{"compound": "Ge3Si5C4", "space_group": "Pm", "system": "-1.6% biaxial strain in the (100) plane", "method": "PET-OMAD-S (machine-learned potential)", "volume [Å³ per atom]": 13.2}